Calculated properties

[DFT-PBEsol] rutile-type TiO₂ with 1 Si substituted for Ti per 8 formula units, (110) film biaxially strained by 0%, space group C2/m, indexed on the ideal rutile cell with a ≤ b (remark: not checked against measurements; for one orientation of the dopants): unit-cell edge length a = 4.551 Å, unit-cell dimension b = 4.551 Å, lattice constant c = 2.913 Å, volume per f.u. = 30.16 Å^3, maximum deviation of the cell angles from 90° = 0.3 °
[r2SCAN+rVV10] Si2H6 adsorbed on θ-TaN(0001), with a full layer of NH in the places of the next N, coverage 1.12 per nm², intact (remark: an idealized termination): deformation energy of the surface = 0.00 eV, E_def(adsorbate) = 0.05 eV, interaction energy of the deformed adsorbate and surface = -0.37 eV, nonlocal dispersion contribution to the adsorption energy = -0.27 eV
[ωB97M-V//r2SCAN+rVV10] Hf(NEtMe)4 adsorbed on hydroxylated bixbyite Y2O3(111), with 3.1 bridging OH per nm², coverage 0.52 per nm², reacted: HfC12H33N4 (with H from the surface, on O and Y) (remark: not checked against measurements; other products may be lower): reaction energy for chemisorption from the gas, with reaction at the surface (negative = exothermic) = -2.49 eV
[DFT-HSE06] 2H-MoS2 in P63/mmc, Ir on Mo's site: most positive thermodynamically stable charge state = 1 e, lowest stable charge state = -1 e
[DFT-r2SCAN] Zn-segregated Mo(001)/TiN(001) coincidence interface, one impurity atom per 0.79 nm², near-coincidence match of 8:9 surface cells, in-plane rotation 45°, misfit accommodated by straining TiN -0.7% and -0.7% (remark: not checked against measurements; an idealized interface, with no sites tried inside the TiN): segregation energy at the most stable site, relative to a substitutional site in bulk Mo (negative = favorable segregation) = -1.81 eV
[r2SCAN+rVV10//rev-vdW-DF2] the reaction CH3C(CH)(CH3)NH2* → CH3C(C)(CH3)NH2* + H* on Co(0001) (remark: not checked against measurements): reaction energy E_rxn, non-interacting separate adsorbates = -0.13 eV
[HSE06 on r2SCAN geometries] GaSb in F4̄3m, cubic, intrinsic SF on (111), ε⊥ = −3% (tension positive), energies as enthalpies at the resulting constant normal stress, period 48 Å (remark: not checked against measurements): calculated band gap of the unfaulted crystal = 0.619 eV
[HSE06 on r2SCAN geometries] amorphous In-Zn oxide (In:Zn = 1:2), Zn atom (bonded to 4 O; 3.92 Å from the defect) at interstitial H (charge -1; as H on metal; nearest metals Zn at 1.7 Å, Zn at 1.8 Å, In at 2.1 Å, Zn at 3.1 Å and Zn at 3.7 Å) (remark: such values missed their lab check; a learned potential made the glass; usually not the lowest form at this charge): ⁶⁷Zn NQCC (C_Q) = -11.9 MHz
[DFT (LDA)] polar orthorhombic (Pca21) ZrO2 with Sr on 3.12% of the cation sites and compensating vacancies on 1.56% of the O sites, (001) film at -3% biaxial strain, one quasi-random Zr31SrO63 cell, single domain, axis 1 the long one and 3 along the polarization as counted from fluorite (remark: not checked against measurements): e31 = -0.24 C/m², e32 = -2.30 C/m², e15 = 0.08 C/m², e24 = 0.88 C/m²
[r2SCAN-D4//ωB97X-D3(BJ)] gas-phase dissociative ionization e⁻ + Al(CH2tBu)Cl2 → AlCl2⁺ + CH2tBu + 2 e⁻ (remark: not checked against measurements): thermochemical threshold Eth(0 K) = 11.09 eV
[PBE0-D3(BJ)] gas-phase reaction Rh(iPr-amd)(chd) + H2 → RhH(chd) + HiPr-amd, chd: 1,3-cyclohexadiene, iPr-amd: N,N'-diisopropylacetamidinato: transition-state imaginary wavenumber (magnitude) = 1127 cm-1, H-H distance of the breaking bond at the TS = 1.031 Å, d(Rh-N) of the breaking bond in the transition state = 2.310 Å, r‡(N···H), forming = 1.364 Å, r‡(Rh···H), forming = 1.742 Å
[DFT-r2SCAN] interstitial H in amorphous In-Ga oxide (In:Ga = 1:2), 180-atom sample no. 2, Fermi level at the conduction band minimum, against ½H2 (remark: a learned potential made the glass; not checked against measurements): min. E_f over sites (charge state +1) = -0.86 eV, minimum E_form over sites (q = -1, non-hydride structures omitted at q = -1) = 0.95 eV, minimum formation energy across sites in the -1 charge state (O–H configuration with two electrons trapped nearby) = 0.15 eV
[HSE06 on r2SCAN geometries] amorphous-phase InGaZnO₄, O atom (bonded to 1 In and 2 Ga; 3.98 Å from the defect) at interstitial H (charge -1; as H on metal; nearest metals Ga at 1.7 Å, Zn at 1.7 Å, Ga at 3.0 Å, In at 3.3 Å and Ga at 3.4 Å) (remark: such values missed their lab check; a learned potential made the glass; the structure isn't a minimum in HSE06; usually not the lowest form at this charge): oxygen-17 quadrupolar coupling C_Q = 4.70 MHz
[RPBE on rescaled r2SCAN geometries] Nb in Im3̄m, cubic, suspended (111)-oriented film, 1.15 nm in thickness,, 12-monolayer film, J ∥ [101̄], 300 K (remark: not checked against measurements; functionals differ widely on its moments): ballistic conductance per unit width for a Fermi level shift of -0.2 eV = 11.9 G₀/nm, ballistic conductance per unit width for a Fermi level shift of -0.1 eV = 7.18 G₀/nm, ballistic conductance per unit width for a Fermi level shift of +0.1 eV = 7.42 G₀/nm, ballistic conductance per unit width for a Fermi level shift of +0.2 eV = 8.27 G₀/nm
[DFT-r2SCAN] ZrO₂ in Pca2₁, orthorhombic, Be substituting for Zr (remark: this charge state isn't settled): shortest Be–O bond length, q = +3 = 1.65 Å, Be displacement from the ideal lattice site, charge state +3 = 0.86 Å, shortest Be–O bond length, q = +2 = 1.68 Å, Be displacement from the ideal lattice site, charge state +2 = 0.73 Å, shortest Be–O bond length, q = +1 = 1.60 Å, Be displacement from the ideal lattice site, charge state +1 = 0.95 Å
[DFT-HSE06] Al-incorporated HfO₂/SiO₂ on Si(001), O atom (bonded to 1 Si at 1.60 Å and 1 Hf at 1.99 Å with an angle of 129°; 2.4 Å into the amorphous SiO2 from the SiO2/HfO2 interface nearest the channel's upper face) in a stack (remark: one small model of the interface): IAO atomic charge of oxygen in the electronic ground state = -0.87 e
[DFT-r2SCAN] Ti-site Rh in amorphous TiN, unweighted average over sites (remark: not checked against measurements; a learned potential made the glass): substitutional formation energy referenced to bulk Rh and bulk Ti = 2.92 eV
[transition-state theory on ωB97M-V//r2SCAN+rVV10] OH-terminated amorphous SiO₂ (4.1 OH nm⁻²), reaction Ru(C6H6)(chd) → Ru(C6H6)* + chd (Ru(C6H6)(chd) = (benzene)(1,3-cyclohexadiene)ruthenium) at a full inhibitor layer of bis(dimethylamino)dimethylsilane (bound by SiMe2(NMe2)2 + H* → SiC4H12N* + C2H7N; 2.1 per nm²), less one molecule per cell,, A = 1.45 nm², P = 10 Pa (remark: not checked against measurements; from a constrained structure, not a true saddle; one patch of a glass that a learned potential made; other bonds change too; the constraint may raise the top; the reference layer relaxed to a lower form; the slab has a lower form; the true top may be higher; with estimated vibrations): log10 of net reaction events per site per second at 150 °C, disregarding competing reactions = -33.0, log10 of net reaction events per site per second at 250 °C, disregarding competing reactions = -26.9, log10 of net reaction events per site per second at 350 °C, disregarding competing reactions = -22.8
[ωB97M-V//ωB97X-D3(BJ)] gaseous Ru(allyl)I(CO)2, name: (allyl)dicarbonyliodoruthenium: energy of the relaxed cation relative to the cation at the neutral geometry = -0.17 eV, energy change of the anion on relaxation from the neutral geometry = -0.53 eV
[a collision-limit estimate on ωB97M(2)//PBE0-D3(BJ)] gas-phase reaction InF(OH)2 → InF(OH) + OH (remark: not checked against measurements): upper bound on log10(k∞/s⁻¹) at 200 °C = -20.0, upper bound on log10(k∞/s⁻¹) at 300 °C = -13.4, upper bound on log10(k∞/s⁻¹) at 400 °C = -8.7
[transition-state theory on HSE06-D3(BJ)//r2SCAN+rVV10] Al₂O₃ (amorphous, 7.2 surface F per nm²), reaction MoOCl4 → MoOCl3* + Cl*, A = 1.11 nm², P = 10 Pa (remark: r2SCAN+rVV10 missed its lab check on sticking probabilities; includes a rearrangement of the surface; one patch of a glass that a learned potential made; the slab has a lower form; with estimated vibrations): log10 of the surface reaction rate constant relative to the adsorbed state, k in s⁻¹, T = 250 °C = 7.8
[LDA on rescaled PBEsol geometries] CoSi₂, B-steps, running along a close-packed direction with triangular microfacets, on the (111) surface, fluorite structure, unreconstructed, terraces terminated by a complete Si-Co-Si trilayer, single-layer step, from vicinal (553) with terrace width 14.1 Å, third most stable edge termination in PBEsol at mid-range chemical potentials, lowest-coordinated atom 4-fold Co, Si deficit of 1 per period relative to bulk plus terraces (remark: such dipoles came out smaller than the few measured ones): dipole moment per step-edge period μ_step (positive for a work function decrease) = 0.394 D
[DFT-r2SCAN] non-crystalline In–Ga–Zn oxide with [In]:[Ga]:[Zn] = 5:1:6, interstitial H (charge 0; as H on metal; nearest metals Zn at 1.8 Å, Zn at 1.9 Å, In at 2.1 Å, Zn at 2.1 Å and In at 3.2 Å) (remark: not checked against measurements; a learned potential made the glass; the structure isn't a minimum in HSE06; this form is never the stable one in HSE06): standard deviation of the full EPR spectrum due to In, Ga and H hyperfine splittings = 17.2 mT, standard deviation of the full EPR spectrum due to In, Ga and H hyperfine splittings excluding the largest-contributing nucleus = 12.2 mT, normalized participation ratio of the spin density (~160-atom cell) = 0.052
[ωB97M-V//ωB97X-D3(BJ)] gas-phase reaction Co(CH₂CHCH₂)(CO)₃ + HCl → CoCl(CO)₃ + CH₃CHCH₂ (remark: this method missed its lab check on activation energies): enthalpy of activation at 298 K (triplet pathway, from separated reactants) = 67.4 kJ mol⁻¹
[r2SCAN + defect scattering theory] MoSi₂ in I4/mmm, tetragonal, off-center substitutional H at the Mo site (remark: not checked against measurements; only the initial slope, as a whole at.% may add far less): isotropic average of the dilute-limit defect resistivity per at.% = 72.9 μΩ cm per at.%, dρ_0,a/dc (c → 0) = 100 μΩ cm per at.%, Δρ0,c per at.% in the dilute limit = 18.2 μΩ cm per at.%
[optB88-vdW//rev-vdW-DF2] adsorbed MoBr₄ + adsorbed H → adsorbed MoBr₃ + adsorbed HBr on Si-terminated Mo₃Si(110) (remark: this method puts whole depositions too far uphill): reaction energy E_rxn, non-interacting separate adsorbates = 0.42 eV
[PBEsol + Landauer transport] the fcc Al(111) / 8 C atoms per nm² / fcc Al(111) junction, listed from the bottom up, close-packed rows parallel, the two leads aligned (remark: the same calculation in r2SCAN missed its lab check on sharp joins of pure metals; an idealized interface): area-normalized resistance = 0.553 fΩ m², average electron reflection coefficient = 44.9 %, Landauer conductance divided by cross-sectional area = 0.8124 ×10¹⁵ S/m²
[rev-vdW-DF2] reaction CH3CH2C* → CH3CHC* + H* on Si-terminated ZrSi2(021) (axes c < a < b) (remark: this method missed its lab check): activation energy from the adsorbed reactant = 0.79 eV
[r2SCAN+rVV10] Me3Al on the unpassivated AlN(101̄0) surface, not dissociated, surface concentration 1.08E14 cm-2 (remark: not checked against measurements; counts from the monomer, though the vapour can be largely dimers; at best metastable, as a reacted form is lower in r2SCAN+rVV10): adsorption energy (negative if bound) = -3.02 eV
[PBEsol on rescaled r2SCAN geometries] NiSi in Pnma, orthorhombic, suspended (010)-oriented film, 0.5 nm in thickness,, 3-monolayer film, J ∥ [100], 300 K (remark: not checked against measurements): ballistic conductance per unit width for a Fermi level shift of -0.2 eV = 4.23 G₀/nm, ballistic conductance per unit width for a Fermi level shift of -0.1 eV = 3.85 G₀/nm, ballistic conductance per unit width for a Fermi level shift of +0.1 eV = 4.13 G₀/nm, ballistic conductance per unit width for a Fermi level shift of +0.2 eV = 4.84 G₀/nm
[transition-state theory on rev-vdW-DF2//r2SCAN+rVV10] bare (110) face of tungsten, tricarbonyl(trimethylenemethane)ruthenium adsorbed on a full inhibitor layer of butanethiol (bound by BuSH → C4H9* + S* + ½ H2; 2.7 per nm²), lateral cell area: 1.48 nm² (remark: not checked against measurements; with estimated vibrations): base-10 logarithm of the rate constant for desorption of the intact molecule in s⁻¹ at 150 °C = 12.8
[r2SCAN+rVV10] O(2×2)/Ru(0001) surface with hcp-site O at 1/4 ML coverage, Ga atom (in CH3Ga; bonded to C, and to 3 Ru of the surface) of reacted GaMe3 (split into CH3Ga (on Ru) and 2 × CH3 (on Ru)), at a coverage of 0.99/nm² (remark: other products may be lower): bonded Ga–C distance = 1.94 Å, length of the shortest bond from gallium to surface ruthenium = 2.51 Å, distance from Ga to the farthest surface Ru atom bonded to it = 2.55 Å, vertical distance above the highest heavy atom of the adsorbate-free surface = 0.9 Å